* HfTiMo2O10 [P-1], +1.6% uniaxial strain along [001]: r2SCAN maximum distance from Hf to its first-shell neighbors 2.128 angstrom, average lateral strain -0.270 %
* Hf2STe3 [#12], +3% isotropic strain within the (100) plane: r2SCAN+D3(BJ) (remark: doubtful: the result may have an error that comes from the set-up or the analysis) maximum distance from Hf to its first-shell neighbors 2.939 angstrom